Ti4Sb4TeSe3 (C2)
functional: SCAN+rVV10
remark: doubtful: it includes the strain energy of another functional's geometry
energy of mixing from TiSbTe and TiSbSe in the Immm structure: 12.83 meV/atom